{"compound": "wurtzite GaN", "space_group": "P63mc", "system": "Ca on Ga's site next to Mn on Ga's site, charge 0, spin 3/2, about Cs symmetry, nucleus: Ga with 4 N at 1.92 to 1.97 Å, 3.23 Å from the atom with the most spin, mean of 2 alike", "method": "DD-PBE0 on HSE06 geometries", "remark": "the isotropic part lacks core polarization", "gallium-69 contact hyperfine constant [MHz]": 29.5, "dipolar hyperfine coupling T(⁶⁹Ga) (A∥ = A_iso + 2T) [MHz]": 2.06}
{"compound": "β-Ga2O3", "space_group": "C2/m", "system": "Be on Ga's site next to a vacancy of Ga, charge -1, spin 1/2, on the Ga site with 4 O at a mean 1.84 Å and the Ga site with 6 O at a mean 2.00 Å, about C1 symmetry, nucleus: Ga with 5 O at 1.87 to 1.99 Å, part of the defect, 3.3 Å from the atom with the most spin", "method": "HSE06 hybrid DFT", "remark": "this charge is never the stable one; the ground state is unsure; the isotropic part lacks core polarization", "gallium-69 contact hyperfine constant [MHz]": -4.19, "dipolar hyperfine coupling T(⁶⁹Ga) (A∥ = A_iso + 2T) [MHz]": 0.36}